DFT results

Formula  Symmetry  System  Method  Remark  Result
tetragonal LuCu2O4  I41/a, No. 88  -  HSE06  -  ε∞ 5.97; index of refraction (n) 2.44; birefringence δ 0.333; electronic zero-frequency reflectivity R(0) 0.176; electronic contribution to the polarizability 11.0 Å³ per formula unit
TaVO4  Cmmm  -  r2SCAN+U and HSE06  -  position of the strongest infrared absorption band 306 cm⁻¹; integrated intensity of the strongest infrared absorption band 2362 km/mol; ΣI_IR 8900 km/mol; highest polar LO phonon frequency 829 cm⁻¹
cubic HoNiBi  F-43m, No. 216  temp. 600 K  r2SCAN  -  frequency ω at which the normalized cumulative κL reaches 50% 65 cm⁻¹; frequency ω at which the normalized cumulative κL reaches 90% 117 cm⁻¹
hexagonal MoRu7  P-6m2, No. 187  -  r2SCAN  -  average phonon frequency of the Mo atoms 192 cm⁻¹; average phonon frequency of the Ru atoms 193 cm⁻¹
orthorhombic DySI  Pmmn, No. 59  temp. 600 K  r2SCAN+rVV10  -  lattice thermal conductivity 1.0 W/m·K; lattice thermal conductivity κ_pure of isotopically pure material 1.0 W/m·K; κL at 100 nm grain size 0.87 W/m·K; phonon thermal diffusivity Dph 0.84 mm²/s; isochoric volumetric heat capacity 1.21 MJ/(m³ K); specific-heat-weighted anharmonic phonon linewidth in percent of frequency 5.1
beta-calcium metasilicate  P-1, No. 2  n-type conduction  r2SCAN with spin–orbit coupling  -  Seebeck coefficient (1e+18 cm⁻³ doping, 600 K) -494 μV K⁻¹; Seebeck coefficient (1e+19 cm⁻³ doping, 600 K) -298 μV K⁻¹; Seebeck coefficient (1e+20 cm⁻³ doping, 600 K) -124 μV K⁻¹
triclinic Sr2CoPtO6  P-1, No. 2  -  r2SCAN+U  has imaginary modes; may be too low, without LO-TO splitting  phonon cutoff frequency 714 cm⁻¹
monoclinic CuBS2  P21, No. 4  -  r2SCAN  -  highest polar LO phonon frequency 902 cm⁻¹